DFT results

Within optB88-vdW on rev-vdW-DF2 geometries, an ordered monolayer of the thiol C18H38S (R-SH → RS* + ½ H2, R = octadecyl) on bare CoSi2(111), ending in a Si-Co-Si trilayer (grafting density 4.1 molecules/nm², 2 per simulation cell) (remark: not checked against measurements) is found to have a reaction energy per molecule relative to the uncoated surface and gas-phase molecules (negative = favorable) of -3.33 eV.
a bilayer of GaSe-type GaInSe2 (Se-Ga-In-Se from the bottom) sliding from AbbA BaaB to AbbA CbbC stacking (stacking notation starts at the bottom, capitals mark anions) was studied in rev-vdW-DF2 (remark: not checked against measurements; sensitive to the choice of valence shells), where its interlayer binding energy (in AbbA CbbC stacking) equals 15.91 meV/Å², its interlayer slip barrier out of AbbA CbbC stacking equals 19.04 meV per unit cell, its sliding barrier per area (out of AbbA CbbC stacking) equals 1.443 meV/Å², its sliding barrier height leaving AbbA BaaB stacking equals 13.74 meV per unit cell and its peak interlayer shear stress (out of AbbA CbbC stacking) equals 324 MPa.
Within r2SCAN+rVV10//rev-vdW-DF2, Al(Me-amd)(CH3)2 surface species on Al/Co-terminated CoAl(110) (Me-amd: N,N'-dimethylacetamidinate) (remark: the same calculation in rev-vdW-DF2 missed its lab check on binding energies; a bond is so stretched that an adsorbate may be little more than its pieces; the slab's lower magnetic state isn't used) is found to have a free energy of adsorption with harmonic vibrational contributions at 400 °C and 10 Pa of -0.15 eV.
Within HSE06 on r2SCAN geometries, substitutional C on the N site at a perfect basal ⟨a⟩ screw dislocation in aluminum nitride (AlN) [P63mc] (Burgers vector 1/3⟨11-20⟩, line along ⟨11-20⟩, core structure: shuffle set, in the middle of a six-membered ring, one defect per 12.4 Å of line) (remark: not checked against measurements) is found to have a Fermi level above the bulk VBM at which the defect in the bulk changes between charge states 0 and -1 of 1.66 eV.